Task: estimate the r²SCAN+rVV10 result for a surface Rh atom (bonded to 9 Rh, and to Cl of the adsorbate; 0.1 Å above the adsorbate-free surface's top heavy atom; one of 6 alike) beside reacted Cl2 (split into 2 × Cl (on Rh)) on pristine Rh(111) (adsorbed at a surface density of 1.01 × 10¹⁴ per cm²) (remark: other products may be lower).
Answer: Rh-Rh bond length (min) 2.64 Å, longest Rh–Rh bond length 2.71 Å and rhodium–chlorine bond distance to the adsorbate 2.44 Å